1. AuBaSe2 (P4mm): r2SCAN+rVV10 Fermi-level density of states 0.18 per eV per atom
2. AgLa (Cmcm): DFT-r2SCAN Fermi-level density of states 0.90 per eV per atom
3. NbW (Fd-3m): DFT-r2SCAN Fermi-level density of states 0.65 per eV per atom
4. Ga3GdRu (Pm-3m): DFT-r2SCAN Fermi-level density of states 0.36 per eV per atom
5. Cr2InSe6Tl3 (C2/m): r2SCAN+rVV10 Fermi-level density of states 0.047 per eV per atom
6. ZnAl6 (Cmcm): DFT-r2SCAN Fermi-level density of states 0.35 per eV per atom
7. Al6AuCa (P4/mmm): DFT-r2SCAN Fermi-level density of states 0.15 per eV per atom
8. NiSb2Y6 (P-62m): r2SCAN+rVV10 Fermi-level density of states 0.57 per eV per atom
9. Ni3Rh2Y (Cmmm): DFT-r2SCAN Fermi-level density of states 0.96 per eV per atom
10. Al9Fe2Y (I41/amd): DFT-r2SCAN Fermi-level density of states 0.44 per eV per atom
11. Ga6La2Mn (Fm-3m): DFT-r2SCAN Fermi-level density of states 0.34 per eV per atom
12. Al2La3 (Immm): DFT-r2SCAN Fermi-level density of states 0.62 per eV per atom
13. AlPd12Y4 (Im-3m): DFT-r2SCAN Fermi-level density of states 0.12 per eV per atom
14. As2PdY2 (P63mc): DFT-r2SCAN Fermi-level density of states 0.14 per eV per atom
15. Ag3Ba3Mg (C2/m): DFT-r2SCAN Fermi-level density of states 0.66 per eV per atom
16. CoFe3 (P21/m): DFT-r2SCAN Fermi-level density of states 0.42 per eV per atom
17. Y2AgAu3 (P4mm): DFT-r2SCAN Fermi-level density of states 0.36 per eV per atom
18. Sc4PtGa3 (Pmm2): DFT-r2SCAN Fermi-level density of states 0.57 per eV per atom
19. Ti4ZnAl4 (I4/mmm): DFT-r2SCAN Fermi-level density of states 0.71 per eV per atom
20. Cu2InSc2 (P42/mnm): DFT-r2SCAN Fermi-level density of states 0.75 per eV per atom
21. CuMgS4Sn (Imma): DFT-r2SCAN Fermi-level density of states 0.61 per eV per atom
22. AuCo2Ti3 (P4/mmm): DFT-r2SCAN Fermi-level density of states 0.72 per eV per atom
23. Ni6Rh2Zn (C2/m): DFT-r2SCAN Fermi-level density of states 0.85 per eV per atom
24. TaW (Cmme): DFT-r2SCAN Fermi-level density of states 0.68 per eV per atom